{"compound": "2,2,6,6-tetramethyl-3,5-heptanedione (enol) adsorbed on Si(100)-(2×1), with one OH and one H on each dimer, and every OH on the same side of the row", "system": "coverage 0.42 per nm², intact", "method": "r2SCAN+rVV10", "surface distortion energy [eV]": 0.07, "deformation energy of the adsorbate [eV]": 0.02, "interaction energy between the deformed adsorbate and the deformed surface [eV]": -0.93, "E_ads,nl (nonlocal dispersion part of the adsorption energy) [eV]": -0.45}